First-principles data

At the r²SCAN+rVV10 level, the band of the antisymmetric C-H stretch of CH3 bonded to Si (4 modes per cell) at the reacting site after the step O-H* + SiMe3(OEt) → O-SiMe2(OEt)* + CH4 on α-cristobalite SiO2(101) with 4.9 single silanols per nm² (1.6 nm² cell) (remark: the product may have lower forms) shows an avg. bond length (stretching bonds) of 1.094 angstrom and a Cartesian interatomic force constant along the bond of 30.1 eV/Å².